Compound, Space group, Case, Functional, Remark, Net spin moment of the cell [μB], Largest spin moment on one atom [μB]
CrZrCN, "R3m, no. 160", "Hf_{Zr}, doped with 25% hafnium", HSE06, not the ground state, 11.71, 2.704